Compound; Case; Method; Remark; log10(k_f/s⁻¹) at 200 °C; log10(k_f/s⁻¹) at 300 °C; log10(k_f/s⁻¹) at 400 °C; log10(k_rev/s⁻¹) at 300 °C, per site at unit coverages
surface reaction CH₃OH_ads → CH₃O_ads + H_ads on Mo(110) with 6.2 × 10¹⁴ cm⁻² of preadsorbed Br; supercell area of 1.12 nm²; harmonic transition-state theory on r2SCAN+rVV10//rev-vdW-DF2; the same calculation in rev-vdW-DF2 missed its lab check on clean surfaces' barriers; 10.2; 10.8; 11.2; -2.3
decomposition of surface-bound SiH₂OC(CH₃)(CHC(CH₃)(O)) to adsorbed acetylacetonate and adsorbed SiH₂ on ruthenium (101̄5); acac: acetylacetonate; harmonic transition-state theory on RPBE//rev-vdW-DF2; only an estimate, as no saddle converged; 13.0; 13.1; 13.1; 6.9